DFT results

crystal & symmetry & system & theory & remark & result \\
\hline
In$_2$AlPAs$_2$ & P3m1 & neutral P vacancy (next to 3 Al and 1 In), 48-atom cell, from the pure elements & LDA & doubtful: it includes the strain energy of another functional's geometry & defect formation enthalpy ΔH$_f$ 3.22 eV \\
intermetallic Y$_3$ZnAl$_2$ & P4/mmm & Ga at the Al position, 1 in 8 & PBEsol & - & energy of substitution -0.36 eV \\
Fe3Co2Ni & P4mm & - & HSE06 & - & mean density of states in a window of roughly ±0.2 eV centred on E$_F$ 0.476 states/eV per atom; spin polarisation in the vicinity of the Fermi level -58.55 %; maximum local spin moment 3.057 μ_B \\
Mg$_4$Hf$_4$Sb$_3$As & Amm2 & - & optB88-vdW & - & mean density of states in a window of roughly ±0.4 eV centred on E$_F$ 0.437 states/eV per atom \\
yttrium scandium aluminum nitride Y$_6$ScAlN$_8$ & P2/m & neutral N vacancy (site 4 of 4), 32-atom cell, from the pure elements & PET-OMAD-S+D3(BJ) (machine-learned potential) & - & defect formation enthalpy ΔH$_f$ 4.26 eV \\
intermetallic Au$_3$Cu & Pm$\bar{3}$m & Rh at the Au position, 1 in 24 & r2SCAN+SOC & - & mean density of states in a window of roughly ±0.4 eV centred on E$_F$ 0.293 states/eV per atom \\
intermetallic Ca$_3$Mg$_3$In$_2$ & P$\bar{6}$2m & (10$\bar{1}$0) face, 6.9 Å film & r²SCAN & doubtful & mean density of states in a window of roughly ±0.2 eV centred on E$_F$ 0.729 states/eV per atom \\
Sn6Ge7Si3 & Pm & neutral Ge-on-Sn antisite (site 3 of 6), 32-atom cell & r²SCAN & - & mean outward relaxation of the nearest neighbours around the defect -0.128 Å; maximum atomic displacement in the host lattice 0.146 Å \\